Computed values

rhombohedral MgSiN₂ in R3̄m, no. 166 was studied in MS2, where its theoretical energy band gap equals 4.9 eV. In experiments on MgSiN2 (Pna21), the band gap is 5.6 eV (X-ray emission and absorption). Within DFT-PBEsol, cubic double perovskite WCdSr₂O₆ in Fm3̄m, no. 225 is found to have an atomic volume of 14 Å³/atom. Within DFT-PBEsol, orthorhombic PtRh₃ in Imm2, no. 44 is found to have a mean density of states in a window of roughly ±0.2 eV centred on EF of 1.833 states/eV per atom and an avg. Fermi velocity vF of 3.109 10⁵ m/s. Within DFT-PBEsol, tetragonal SnHfSi₂O₈ in I4̄m2, no. 119 (+1% biaxial strain in the (110) plane) is found to have an a-axis length of 6.535 angstrom, a lattice parameter c of 6.065 angstrom, a crystallographic density Dx of 6.173 g/cm^3, a mean NN distance of 1.714 angstrom, a min. Hf–1NN distance of 2.094 angstrom and a maximum first-shell bond length around hafnium of 2.257 angstrom. Within HSE06@PBE, monoclinic Cd₄S₂SeTe in Cm, no. 8 (+3% uniaxial strain along [010]) is found to have a theoretical energy band gap of 1.4 eV. Within PW91, orthorhombic VTaZrSc in Pmm2, no. 25 (+2.25% biaxial strain in the (001) plane) is found to have a mean density of states in a window of roughly ±0.2 eV centred on EF of 1.177 states/eV per atom and an avg. Fermi velocity vF of 2.984 10⁵ m/s. Within DFT-PBEsol, trigonal GaInN₂ in P3m1, no. 156 (+2% biaxial strain in the (10-10) plane, other dimensions held) is found to have a lowest ω_opt(Γ) (< 0 if imaginary) of 106.1 cm⁻¹. MnCo in P-6m2 was studied in DFT (r2SCAN), where its lowest ω_opt(Γ) (< 0 if imaginary) equals 214.8 cm⁻¹. Within r2SCAN+rVV10, orthorhombic Zr₂TiPb₃O₉ in Cmmm, no. 65 (at 3 GPa) (remark: doubtful) is found to have an orientationally averaged effective hole mass (harmonic average) of 0.494 mₑ. Within DFT (r2SCAN), BaSi in Cmcm (at 0.5 GPa) is found to have a mean density of states in a window of roughly ±0.2 eV centred on EF of 0.244 states/eV per atom. alpha-Zr (+3% biaxial strain in the (10-10) plane) was studied in DFT-PBEsol (remark: doubtful), where its avg. Fermi velocity vF equals 2.917 10⁵ m/s and its strain-induced change in total energy equals 19.49 meV per atom. Within DFT-PBE, monoclinic AlIn₂ScO₆ in Cm, no. 8 is found to have an a-axis length of 13.11 angstrom, a b lattice parameter of 3.272 angstrom, a lattice parameter c of 6.249 angstrom, a crystallographic density Dx of 5.042 g/cm^3, a mean NN distance of 1.957 angstrom and a β (conventional cell) of 102.4 °. Within DFT-PBE, tetragonal TiHfO₄ in I4̄m2, no. 119 (+1.5% biaxial strain in the (001) plane) is found to have an atomic volume of 13 Å³/atom. hexagonal AlTi in P6̄m2, no. 187 was studied in DFT-PBEsol, where its magnetic moment per atom equals 0.0 Bohr magnetons per atom. trigonal HfSSe in P3m1, no. 156 was studied in PBE+D3(BJ) (remark: without LO-TO splitting), where its highest Γ-point phonon frequency equals 305 cm⁻¹. Within PET-MAD-S 1.6 (machine-learned potential), tetragonal Sr₂NaCBr in P4mm, no. 99 (remark: without LO-TO splitting) is found to have a highest Γ-point phonon frequency of 337 cm⁻¹.